Simulation summary

At the GGA-PBEsol level, Li2 S1 Se1 V1 (Cmm2, No. 35) (superlattice period 2 + 2) shows an enthalpy of formation of -0.8 eV per atom.

At the rVV10 level, ordered Hf0.5Zr0.5VSiGe (Pmm2, No. 25) (superlattice period 2 + 2) (remark: doubtful: it includes the strain energy of another functional's geometry) shows an enthalpy of formation of -0.2 eV per atom.